At the GGA-PBEsol level, the neutral yttrium self-interstitial (Yᵢ) in YScCSe (P6₃mc) (simulation box of 32 atoms) shows an electronic DOS in a window of about ±0.4 eV centered on the Fermi energy of 0.267 states/eV per atom.